DFT results

According to r²SCAN, the C15 ThOs2(1 1 1) surface has an E_vac − EF of 2.90 eV.
According to HSE, Dion–Jacobson rubidium calcium niobate has an enthalpy of formation of -2.85 eV atom⁻¹.
According to GGA-PBE, Na2CdH4 (Fddd, no. 70) has a mass per unit volume of 2.61 g/cm³, an energy relative to competing phases of 36 meV per atom and a cohesive energy of 1.79 eV atom⁻¹.
According to r²SCAN, Gd4CN2Se (R-3m, no. 166) has a mean atomic volume of 18.1 Å^3/atom.
According to r²SCAN, Co2RhSn2 (Pmc2_1, no. 26) has a total magnetic moment per atom of 0.00 μ_B/atom.
According to r2SCAN+rVV10, Eu3Be3Si2As (P-6m2, no. 187) has a compression modulus of 69 GPa.
At the r²SCAN level, RuSbAs (Pmn2_1, no. 31) shows an enthalpy of formation of -0.35 eV atom⁻¹.
According to HSE, CsKNiAs2 (Pmma, no. 51) has a theoretical Eg (direct) of 1.62 eV.
According to a study of an altermagnet's splitting in HSE06 (with r2SCAN's k-mesh correction), CoBr2 (I-42d) (remark: from a coarse k-mesh) has an average altermagnetic spin splitting (HSE06) of 0.020 eV.
According to r2SCANh, ThTeO4 (P2/c, no. 13) has a theoretical VBM–CBM gap of 3.03 eV.
According to r²SCAN, LuCmO3 (R-3, no. 148) has a largest atomic magnetic moment of 6.32 μB, a saturation magnetisation μ_0M_s of 0.00 T and an energy change from FM to the most stable non-FM ordering of -19 meV per magnetic atom.
According to r²SCAN, Ni15Al4Sn (P4/mmm, no. 123) has an enthalpy of formation of -0.36 eV atom⁻¹.
At the r²SCAN level, CaIrBe (Imma, no. 74) shows a total magnetic moment per atom of 0.00 μ_B/atom.
At the PBE+U level, Mn2F5 (C2/c, no. 15) shows a mean atomic volume of 18.7 Å^3/atom.
According to r²SCAN, Sc2Co2Pb (P4/mbm) (no spin) has a mean atomic volume of 17.2 Å^3/atom.
According to r2SCAN+rVV10, lithium iodide (P6_3/mmc, no. 194) has an enthalpy of formation of -1.36 eV atom⁻¹. Experiment gives LiI (cubic, Fm-3m) a formation enthalpy of -270.3 kJ/mol (298 K).